Ca1 Sb1 Sr1 in I4/mmm, No. 139, under 8 GPa by DFT (PBEsol) → lowest optical phonon at the zone centre (negative if imaginary) 67.67 cm⁻¹
MnNiSe2 in P-4m2 by rVV10 → lowest optical phonon at the zone centre (negative if imaginary) 119.3 cm⁻¹
Au2 Mg3 Zn1 in Cmmm, No. 65 by DFT (PBEsol) → lowest optical phonon at the zone centre (negative if imaginary) -26.77 cm⁻¹
ScNbO4 in C2/m by HSE06 hybrid DFT → lowest optical phonon at the zone centre (negative if imaginary) 85.47 cm⁻¹
4H-ZnS in P6_3mc, No. 186 by DFT (PBEsol) → lowest optical phonon at the zone centre (negative if imaginary) 56.89 cm⁻¹, mean lattice thermal conductivity at 300 K 34.38 W/(m K), lattice thermal conductivity across the c axis at 300 K 34.91 W/(m K), lattice thermal conductivity along the c axis at 300 K 33.32 W/(m K), mean lattice thermal conductivity at 300 K with a single isotope of each element 38.84 W/(m K); vs experiment: ZnS (phase not stated): thermal conductivity = 0.26 W/(cm K) (300 K); ZnS (wurtzite, P63mc): thermal conductivity = 27 W/(m K) (in the basal plane); ZnS (zincblende, F-43m): thermal conductivity = 26.5 W/(m K) (273 K)
Bi1 F6 K2 Rb1 in R3, No. 146, under biaxial strain of +3% in the (11-20) plane by r2SCAN meta-GGA → lowest optical phonon at the zone centre (negative if imaginary) 75.66 cm⁻¹, mean electronic relative permittivity 2.084, long-wavelength refractive index (mean over directions) 1.444
La1 Pt1 Sb1 in I4_1md, No. 109 by DFT (PBEsol) → lowest optical phonon at the zone centre (negative if imaginary) 18.57 cm⁻¹
P2 Sc1 V2 Zr1 in I4mm, No. 107 by DFT (PBEsol) → lowest optical phonon at the zone centre (negative if imaginary) 174.9 cm⁻¹
Pd1 Pt1 Si4 in P4/mmm, No. 123 by DFT (PBEsol) → lowest optical phonon at the zone centre (negative if imaginary) 87.16 cm⁻¹
Al1 Cu1 Se4 Sn1 in I-4, No. 82 by PET-OMAD-S (machine-learned potential) → lowest optical phonon at the zone centre (negative if imaginary) 63.65 cm⁻¹
Ni3Ga in Pm-3m by PET-OMat-S (machine-learned potential) → lowest optical phonon at the zone centre (negative if imaginary) 175.8 cm⁻¹
Ba1 Pb2 Te3 in P-3m1, No. 164 by AM05 → lowest optical phonon at the zone centre (negative if imaginary) 43.10 cm⁻¹
Ca1 Cu1 Ni1 in Imma, No. 74 by PET-OMat-S (machine-learned potential) → lowest optical phonon at the zone centre (negative if imaginary) 111.0 cm⁻¹
Co1 Cu1 Ga1 Zn1 in F-43m, No. 216 by MACE-MPA-0 (machine-learned potential) → lowest optical phonon at the zone centre (negative if imaginary) 141.9 cm⁻¹
LiBiOSe in P4/nmm by DFT (PBEsol) → lowest optical phonon at the zone centre (negative if imaginary) 48.89 cm⁻¹, mean electronic relative permittivity 8.937, long-wavelength refractive index (mean over directions) 2.990
Mg2Zn3S4Se in R3m by PET-OMAD-S (machine-learned potential) → lowest optical phonon at the zone centre (negative if imaginary) 32.84 cm⁻¹